With r2SCAN+rVV10, we obtain for a film of Fddd Ag2SO4 (011) on Fd-3m ZnAl2O4 (110) a work of separation of 1.50 J/m², a shortest distance across of 1.89 Å and an interface dipole of -1.02 eV.
Calculations on Pmc21 AlInN2(100) [wurtzite (11-20)] on P-4m2 AlGaAs2(112) [zincblende (110)] with r2SCAN+rVV10 yield a work of separation of 1.52 J/m², a shortest distance across of 1.86 Å and an interface dipole of -0.766 eV.
With r2SCAN, we obtain for A15 V3Si (remark: the magnetic order is undecided) a largest atomic moment of 0.18 μB, a magnetisation of 0.17 T, a size of the spin polarisation at Fermi level of 32 % and a lead of parallel spins over the best other order of 4 meV per magnetic atom.
Calculations on WTe2 on WSTe with r2SCAN+rVV10 with HSE06 band edges (remark: this method failed a lab check: barrier for holes) yield a hole barrier from the lower sheet into the upper of 0.0747 eV.
Calculations on a film of R-3m KSmS2 (10-14) on I4/mmm Ba3In2O6 (001) with r2SCAN+rVV10 yield a work of separation of 1.29 J/m², a shortest distance across of 2.32 Å and an interface dipole of 1.66 eV.
With r2SCAN+rVV10, we obtain for a film of Pm-3m NbO (100) on Pm-3m HoTl (100) a work of separation of 2.56 J/m², a shortest distance across of 2.46 Å and a contact potential of -0.381 eV.
Calculations on R-3m Sr3V2O8 (0001) covered by R-3c Ga2O3 (01-12) with r2SCAN+rVV10 with HSE06 band edges yield a valence offset (film less substrate) of 0.373 eV and a conduction offset (film less substrate) of -0.225 eV.
Calculations on a film of Fm-3m Pt (100) on Cmcm CaPtO3 (011) with r2SCAN+rVV10 (remark: this method failed a lab check: work of separation) yield a work of separation of 2.45 J/m².